Computed values

film of CuAl2 (101) on V3Sb (100)
functional: r2SCAN+rVV10
work of separation W_sep: 3.52 J/m²
smallest cross-interface atomic separation: 2.54 Å
Φ(CuAl2) − Φ(V3Sb): 1.09 eV

P4/nmm CaHI(001) on R-3 CaSnO3(0001)
functional: r2SCAN+rVV10 with HSE06 band edges
ΔEv (CaHI relative to CaSnO3): -0.767 eV
ΔEc (CaHI relative to CaSnO3): -1.66 eV

film of Mg (0001) on TiB2 (0001)
functional: r2SCAN+rVV10
work of separation W_sep: 3.92 J/m²
smallest cross-interface atomic separation: 2.40 Å
Φ(Mg) − Φ(TiB2): -2.37 eV

Ta (110)/NaCl (001)
functional: r2SCAN+rVV10
remark: this method failed a lab check: a work of adhesion's change between two substrates
work of separation W_sep: 0.380 J/m²
adhesion energy Wad (capped at twice the metal's surface energy): 0.381 J/m²
Young contact angle θY: 150 °

film of Zr2Ni (110) on ZrSe2 (0001)
functional: r2SCAN+rVV10
remark: this method failed a lab check: work of separation
work of separation W_sep: 2.06 J/m²

film of Hg2GeSe4 (001) on GaAs (110), lattice match 2
functional: r2SCAN+rVV10
work of separation W_sep: 0.398 J/m²
smallest cross-interface atomic separation: 2.41 Å
interface dipole potential step ΔV: -0.564 eV

R3m InSe(0001) on F-43m BeTe(111)A, fit 2
functional: r2SCAN+rVV10
work of separation W_sep: 0.349 J/m²
smallest cross-interface atomic separation: 2.52 Å
interface dipole potential step ΔV: -0.548 eV

RuAl (100) on GaBO3 (10-11)
functional: r2SCAN+rVV10 with HSE06 band edges
remark: this method failed a lab check: a barrier's change between two metals on one substrate
n-type barrier height: 1.94 eV
p-type barrier height: 4.37 eV

HfW2 (111) on La2O2S (0001)
functional: r2SCAN+rVV10 with HSE06 band edges
remark: this method failed a lab check: a barrier's change between two metals on one substrate
n-type barrier height: 0.806 eV
p-type barrier height: 3.28 eV

TiS2 (0001)/Bi2O3 (010) interface
functional: r2SCAN+rVV10 with HSE06 band edges
ΔEv (TiS2 relative to Bi2O3): 0.289 eV
ΔEc (TiS2 relative to Bi2O3): -2.16 eV

Y2O3 (110)/HfS3 (001) interface
functional: r2SCAN+rVV10 with HSE06 band edges
ΔEv (Y2O3 relative to HfS3): 0.548 eV
ΔEc (Y2O3 relative to HfS3): 4.29 eV

amorphous AlO1.09N0.27 on a 4H-SiC substrate
functional: r2SCAN with hybrid band edges
remark: a learned potential made the glass
valence band discontinuity (barrier for holes): 2.19 eV

film of RuSe2 (100) on AgGaS2 (101)
functional: r2SCAN+rVV10
work of separation W_sep: 0.610 J/m²
smallest cross-interface atomic separation: 2.42 Å
interface dipole potential step ΔV: -0.688 eV

film of CoSi2 (110) on RuTe2 (110)
functional: r2SCAN+rVV10
smallest cross-interface atomic separation: 2.38 Å
interface dipole potential step ΔV: 0.547 eV

TcCoGa (I4mm, No. 107), (001) slab
functional: DFT (r2SCAN)
surface energy γ: 2.1 J/m²

Pnma Mg2SiO4(101) on P63/mmc MoTe2(0001), fit 2
functional: r2SCAN+rVV10 with HSE06 band edges
ΔEv (Mg2SiO4 relative to MoTe2): -1.40 eV
ΔEc (Mg2SiO4 relative to MoTe2): 4.17 eV